First-principles data

Sr2Ca2InBi (Pmm2) by DFT-PBE -> volume 37.8 Å³ per atom
IrCo4 (C2/m) by SevenNet-l3i5 (machine-learned potential) (remark: without LO-TO splitting) -> highest zone-center phonon 309 cm⁻¹
Cs2InAlCl6 (Fm-3m) by SevenNet-0+D3(BJ) (machine-learned potential) -> volume 30.7 Å³ per atom
SrI2 (Pnma), S incorporated on the I sublattice (3-fold site), 1 in 16 by DFT-PBE -> net spin moment of the cell 1 μB
BiSbTe3 (Cm), As incorporated on the Te sublattice (next to 1 Bi and 2 Sb), 5.56% As by PBE+D3(BJ) -> lattice constant a 15.66 Å, lattice constant b 4.300 Å, lattice constant c 9.225 Å, mean distance from the doped site to its 3 nearest neighbours 2.770 Å, change in volume per atom -2.219 %
Sn2GeSi (R3m), neutral Sn on the Ge site, 28-atom cell, from the pure elements by PBE+D3 (remark: doubtful: it includes the strain energy of another functional's geometry) -> formation energy 0.28 eV
wurtzite ZnS, under -1% of biaxial strain in the (0001) plane by DFT-PBE -> lattice constant a 3.808 Å, lattice constant c 6.335 Å; vs experiment: unstrained ZnS (wurtzite, P63mc): a = 3.82, c = 6.26 Å (300 K)
(11-20) GeSb2Se4 surface (R-3m), 5.8 Å film by DFT-PBEsol -> surface energy 0.26 J/m²
HfZrCN (P3m1), S substituting for N, 1 in 9 by DFT-PBE -> density of states within about 0.4 eV of the Fermi level 0.309 states/eV per atom
anti-CdI2-type Ti2O by DFT-PBE (remark: doubtful: it includes the strain energy of another functional's geometry) -> formation energy -1.80 eV per atom
Si5C4Ge (Cm) by AM05 -> density of states within about 0.4 eV of the Fermi level 0.088 states/eV per atom
YSc2Al2GaN6 (C2) by DFT-r2SCAN -> volume 10.7 Å³ per atom
Hf4NbC5 (I4/mmm), (110) surface, 9.1 Å film by DFT-PBEsol -> surface energy 1.88 J/m²
NbWMo2S8 (Pmm2) by DFT (LDA) -> density of states within about 0.4 eV of the Fermi level 0.300 states/eV per atom
Sn2SSe (Pmn21), (100) surface, 6.2 Å film by DFT-HSE06 -> ionization energy 5.44 eV
Ru2CSi (P21), (100) surface, 13.2 Å film by DFT-PBEsol -> density of states within about 0.2 eV of the Fermi level 0.470 states/eV per atom
TiSiN2O (Cc) by DFT-PBE -> lattice constant a 9.606 Å, lattice constant b 5.847 Å, lattice constant c 5.127 Å
TiO2(B), (100) face, 5.9 Å film by DFT-PBE -> surface energy 0.38 J/m²; vs experiment: TiO2 (rutile, P42/mnm): mean surface energy = 2.2 J/m² (calorimetry)
LaAlGe (I4_1md) by DFT (LDA) (remark: doubtful) -> density of states within about 0.2 eV of the Fermi level 0.173 states/eV per atom
CaMgCl4 (C2/m) by PBE+D4 -> bulk modulus 22 GPa
ZrSSe (Imma), (110) surface, 5.3 Å film by RPBE -> ionization energy 5.60 eV
CdZnTe2 (P3m1), (11-20) surface, 11.3 Å film by WC (remark: doubtful: it includes the strain energy of another functional's geometry) -> surface energy 0.24 J/m²
Cd2Zn2SiGeS8 (C2/m) by HSE03 (remark: doubtful: it includes the strain energy of another functional's geometry) -> energy of mixing from CdZnGeS4 and CdZnSiS4 in the Imma structure 0.471 meV/atom
Mn2P2S3Te3 (Cm), two-dimensional structure, 2 layers by rev-vdW-DF2 -> cleavage energy 0.33 J/m²
W3MoS7Se (P3m1), Sb substituting for S (site 3 of 7), 4.76% Sb by DFT-PBE (remark: doubtful) -> net spin moment of the cell 0.174 μB, largest spin moment on one atom 0.065 μB
In3AsSb2 (Cm), neutral Sb on the As site, 30-atom cell by DFT-PBE -> calculated gap between filled and empty levels 0.000 eV
InTe (I4/mcm), Sb incorporated on the In sublattice (10-fold site), 1 in 16 by DFT-PBEsol -> lattice constant a 8.163 Å, lattice constant c 7.183 Å, mean distance from the doped site to its 10 nearest neighbours 3.395 Å, change in volume per atom -2.042 %
SnSeS, two-dimensional structure by r²SCAN+D3(BJ)-ATM -> ionization energy 6.48 eV
D022 TaAl3 by DFT-PBE -> density of states within about 0.4 eV of the Fermi level 0.193 states/eV per atom
Cd2SiGeAs4 (I-4) by DFT-PBEsol -> bulk modulus 65 GPa
ScGaZnO4 (R3m), Pb incorporated on the Sc sublattice, 1 in 4 by DFT-HSE06 -> calculated widest gap near the Fermi level 1.221 eV, calculated gap between filled and empty levels 0.000 eV
BaRh2AsP (I4mm), neutral P-on-As antisite, 25-atom cell, from the pure elements by DFT-PBEsol -> formation energy -0.43 eV